DFT results

Task: estimate the r²SCAN shifted to the HSE06 gap with spin–orbit coupling result for W₃Se₂S₄ (space group P3m1).
Answer: refractive index extrapolated to infinite wavelength 3.32, ε_∞ 11.0, index of refraction n for 589 nm light 3.99, birefringence in the long-wavelength limit 0.731, birefringence at 589 nm 1.366 and absorption threshold for vertical transitions at α = 1 μm⁻¹ 1.82 eV

Q: What does r²SCAN shifted to the HSE06 gap give for Na₂NpO₃ (space group C2/m)?
A: The refractive index extrapolated to infinite wavelength is 1.85, the ε_∞ is 3.42, the index of refraction n for 589 nm light is 1.89, the birefringence in the long-wavelength limit is 0.145, the birefringence at 589 nm is 0.179 and the reciprocal dispersive power is 22.

Q: What does r²SCAN+rVV10 shifted to the HSE06 gap give for Ag₃InGa₂Se₆ (space group I4̄)?
A: The refractive index extrapolated to infinite wavelength is 2.71, the ε_∞ is 7.33, the index of refraction n for 589 nm light is 2.95, the birefringence in the long-wavelength limit is 0.028, the birefringence at 589 nm is 0.126 and the absorption threshold for vertical transitions at α = 1 μm⁻¹ is 1.40 eV.

Q: What does r²SCAN+rVV10 shifted to the HSE06 gap give for KBr₂F₈ (space group C2/m)?
A: The refractive index extrapolated to infinite wavelength is 2.19, the ε_∞ is 4.82, the index of refraction n for 589 nm light is 2.28, the birefringence in the long-wavelength limit is 0.974, the birefringence at 589 nm is 0.992 and the absorption threshold for vertical transitions at α = 1 μm⁻¹ is 1.35 eV.

Q: What does r²SCAN+rVV10 shifted to the HSE06 gap give for C₁₄H₆AgN₇O₃ (space group Cm)?
A: The refractive index extrapolated to infinite wavelength is 1.82, the ε_∞ is 3.29, the index of refraction n for 589 nm light is 1.88, the birefringence in the long-wavelength limit is 0.285, the birefringence at 589 nm is 0.313 and the reciprocal dispersive power is 16.

Task: estimate the r²SCAN shifted to the HSE06 gap with spin–orbit coupling result for KRhTe₂ (space group R3̄m).
Answer: refractive index extrapolated to infinite wavelength 3.55, ε_∞ 12.6, index of refraction n for 589 nm light 3.99, birefringence in the long-wavelength limit 0.848, birefringence at 589 nm 1.472 and absorption threshold for vertical transitions at α = 1 μm⁻¹ 1.23 eV

Q: What does r²SCAN shifted to the HSE06 gap with spin–orbit coupling give for NaBiMoO₄(SO₄) (space group I4̄)?
A: The refractive index extrapolated to infinite wavelength is 2.08, the ε_∞ is 4.33, the index of refraction n for 589 nm light is 2.15, the birefringence in the long-wavelength limit is 0.013, the birefringence at 589 nm is 0.012 and the reciprocal dispersive power is 21.

Task: estimate the r²SCAN shifted to the HSE06 gap result for CaSn(SO₄)₂ (space group P3̄m1).
Answer: refractive index extrapolated to infinite wavelength 1.73, ε_∞ 3.00, index of refraction n for 589 nm light 1.76, birefringence in the long-wavelength limit 0.060, birefringence at 589 nm 0.058 and reciprocal dispersive power 32

Q: What does r²SCAN shifted to the HSE06 gap give for KTmS2 (space group R-3m)?
A: The refractive index extrapolated to infinite wavelength is 2.13, the ε_∞ is 4.53, the index of refraction n for 589 nm light is 2.22, the birefringence in the long-wavelength limit is 0.093, the birefringence at 589 nm is 0.116 and the reciprocal dispersive power is 17.

Task: estimate the r²SCAN shifted to the HSE06 gap result for BaCa(OH)₂Cl₂ (space group P3m1).
Answer: refractive index extrapolated to infinite wavelength 1.66, ε_∞ 2.76, index of refraction n for 589 nm light 1.68, birefringence in the long-wavelength limit 0.006, birefringence at 589 nm 0.008 and reciprocal dispersive power 50

Q: What does r²SCAN+U shifted to the HSE06 gap give for Sr2FeSbO6 (space group P-1)?
A: The refractive index extrapolated to infinite wavelength is 2.02, the ε_∞ is 4.08, the index of refraction n for 589 nm light is 2.08, the birefringence in the long-wavelength limit is 0.018, the birefringence at 589 nm is 0.020 and the reciprocal dispersive power is 22.

Task: estimate the r²SCAN+U shifted to the HSE06 gap result for BiCrTiO₆ (space group P4₂nm).
Answer: refractive index extrapolated to infinite wavelength 2.40, ε_∞ 5.78, index of refraction n for 589 nm light 2.60, birefringence in the long-wavelength limit 0.218, birefringence at 589 nm 0.215 and absorption threshold for vertical transitions at α = 1 μm⁻¹ 2.31 eV

Q: What does r²SCAN shifted to the HSE06 gap give for KNaPdF₆ (space group P312)?
A: The refractive index extrapolated to infinite wavelength is 1.52, the ε_∞ is 2.31, the index of refraction n for 589 nm light is 1.54, the birefringence in the long-wavelength limit is 0.017, the birefringence at 589 nm is 0.018 and the reciprocal dispersive power is 33.

Q: What does r²SCAN+rVV10 shifted to the HSE06 gap give for KIn₂Sn₂Br₇ (space group Imm2)?
A: The refractive index extrapolated to infinite wavelength is 2.36, the ε_∞ is 5.58, the index of refraction n for 589 nm light is 2.95, the birefringence in the long-wavelength limit is 0.154, the birefringence at 589 nm is 0.351 and the absorption threshold for vertical transitions at α = 1 μm⁻¹ is 2.02 eV.

Task: estimate the r²SCAN shifted to the HSE06 gap result for Ag₆SeSF₂ (space group P1).
Answer: refractive index extrapolated to infinite wavelength 2.64, ε_∞ 6.98, index of refraction n for 589 nm light 3.10, birefringence in the long-wavelength limit 0.156, birefringence at 589 nm 0.361 and absorption threshold for vertical transitions at α = 1 μm⁻¹ 1.90 eV

Task: estimate the r²SCAN shifted to the HSE06 gap result for KTlTiO₃ (space group C2/c).
Answer: refractive index extrapolated to infinite wavelength 2.08, ε_∞ 4.31, index of refraction n for 589 nm light 2.15, birefringence in the long-wavelength limit 0.152, birefringence at 589 nm 0.172 and reciprocal dispersive power 19

Task: estimate the r²SCAN shifted to the HSE06 gap result for RaCuP2O7 (space group P-1).
Answer: refractive index extrapolated to infinite wavelength 1.67, ε_∞ 2.80, index of refraction n for 589 nm light 1.69, birefringence in the long-wavelength limit 0.095, birefringence at 589 nm 0.111 and reciprocal dispersive power 51

Q: What does r²SCAN+rVV10 shifted to the HSE06 gap give for C₁₀H₁₆O₃ (space group P2₁)?
A: The refractive index extrapolated to infinite wavelength is 1.57, the ε_∞ is 2.45, the index of refraction n for 589 nm light is 1.58, the birefringence in the long-wavelength limit is 0.050, the birefringence at 589 nm is 0.053 and the reciprocal dispersive power is 68.

Task: estimate the r²SCAN+rVV10 shifted to the HSE06 gap result for C₁₉H₁₅N₃O₂ (space group P1̄).
Answer: refractive index extrapolated to infinite wavelength 1.90, ε_∞ 3.60, index of refraction n for 589 nm light 2.03, birefringence in the long-wavelength limit 0.470, birefringence at 589 nm 0.601 and absorption threshold for vertical transitions at α = 1 μm⁻¹ 2.69 eV

Task: estimate the r²SCAN+rVV10 shifted to the HSE06 gap result for Cs₂SrPbBr₆ (space group P4/mmm).
Answer: refractive index extrapolated to infinite wavelength 1.86, ε_∞ 3.47, index of refraction n for 589 nm light 1.95, birefringence in the long-wavelength limit 0.071, birefringence at 589 nm 0.126 and reciprocal dispersive power 9.9

Task: estimate the r²SCAN shifted to the HSE06 gap result for Ba₃AlN₃ (space group P6₃/m).
Answer: refractive index extrapolated to infinite wavelength 2.47, ε_∞ 6.12, index of refraction n for 589 nm light 2.85, birefringence in the long-wavelength limit 0.318, birefringence at 589 nm 0.590 and absorption threshold for vertical transitions at α = 1 μm⁻¹ 1.60 eV

Q: What does r²SCAN+U shifted to the HSE06 gap give for FeTaNbO₆ (space group P4₂nm)?
A: The refractive index extrapolated to infinite wavelength is 2.34, the ε_∞ is 5.46, the index of refraction n for 589 nm light is 2.48, the birefringence in the long-wavelength limit is 0.085, the birefringence at 589 nm is 0.137 and the absorption threshold for vertical transitions at α = 1 μm⁻¹ is 2.57 eV.

Q: What does r²SCAN shifted to the HSE06 gap with spin–orbit coupling give for Na2NpN3 (space group C2/m)?
A: The refractive index extrapolated to infinite wavelength is 2.72, the ε_∞ is 7.40, the index of refraction n for 589 nm light is 2.90, the birefringence in the long-wavelength limit is 0.740, the birefringence at 589 nm is 0.963 and the absorption threshold for vertical transitions at α = 1 μm⁻¹ is 1.83 eV.

Task: estimate the r²SCAN shifted to the HSE06 gap result for Eu₂AlH₇ (space group C2/c).
Answer: refractive index extrapolated to infinite wavelength 2.36, ε_∞ 5.55, index of refraction n for 589 nm light 3.06, birefringence in the long-wavelength limit 0.108, birefringence at 589 nm 0.536 and absorption threshold for vertical transitions at α = 1 μm⁻¹ 2.08 eV

Q: What does r²SCAN+rVV10 shifted to the HSE06 gap give for C₁₄H₁₄F₃NO₂ (space group P1̄)?
A: The refractive index extrapolated to infinite wavelength is 1.66, the ε_∞ is 2.77, the index of refraction n for 589 nm light is 1.69, the birefringence in the long-wavelength limit is 0.149, the birefringence at 589 nm is 0.165 and the reciprocal dispersive power is 35.

Q: What does r²SCAN+rVV10 shifted to the HSE06 gap give for (NH₄)₄P₄S₈·2H₂O (space group Pbam)?
A: The refractive index extrapolated to infinite wavelength is 2.03, the ε_∞ is 4.11, the index of refraction n for 589 nm light is 2.11, the birefringence in the long-wavelength limit is 0.115, the birefringence at 589 nm is 0.125 and the reciprocal dispersive power is 16.

Q: What does r²SCAN shifted to the HSE06 gap with spin–orbit coupling give for BiSbS₃ (space group Pnma)?
A: The refractive index extrapolated to infinite wavelength is 3.53, the ε_∞ is 12.5, the index of refraction n for 589 nm light is 4.42, the birefringence in the long-wavelength limit is 0.419, the birefringence at 589 nm is 1.052 and the absorption threshold for vertical transitions at α = 1 μm⁻¹ is 1.55 eV.

Q: What does r²SCAN+rVV10 shifted to the HSE06 gap give for C₁₂H₁₁ClN₄O (space group P1̄)?
A: The refractive index extrapolated to infinite wavelength is 1.82, the ε_∞ is 3.32, the index of refraction n for 589 nm light is 1.88, the birefringence in the long-wavelength limit is 0.400, the birefringence at 589 nm is 0.476 and the reciprocal dispersive power is 17.

Q: What does r²SCAN shifted to the HSE06 gap give for cadmium uranate (space group Cmmm)?
A: The refractive index extrapolated to infinite wavelength is 2.11, the ε_∞ is 4.47, the index of refraction n for 589 nm light is 2.18, the birefringence in the long-wavelength limit is 0.264, the birefringence at 589 nm is 0.299 and the reciprocal dispersive power is 24.

Task: estimate the r²SCAN shifted to the HSE06 gap result for AgGaSeS (space group I2₁2₁2₁).
Answer: refractive index extrapolated to infinite wavelength 2.55, ε_∞ 6.49, index of refraction n for 589 nm light 2.83, birefringence in the long-wavelength limit 0.051, birefringence at 589 nm 0.091 and absorption threshold for vertical transitions at α = 1 μm⁻¹ 2.00 eV

Q: What does r²SCAN+rVV10 shifted to the HSE06 gap give for C₂₂H₂₂CoN₈O₆S₂ (space group P1̄)?
A: The refractive index extrapolated to infinite wavelength is 1.68, the ε_∞ is 2.84, the index of refraction n for 589 nm light is 1.71, the birefringence in the long-wavelength limit is 0.107, the birefringence at 589 nm is 0.121 and the reciprocal dispersive power is 35.

Q: What does r²SCAN+rVV10 shifted to the HSE06 gap give for Cs₂LiScAs₂ (space group Ibam)?
A: The refractive index extrapolated to infinite wavelength is 2.51, the ε_∞ is 6.32, the index of refraction n for 589 nm light is 2.95, the birefringence in the long-wavelength limit is 0.184, the birefringence at 589 nm is 0.521 and the absorption threshold for vertical transitions at α = 1 μm⁻¹ is 2.24 eV.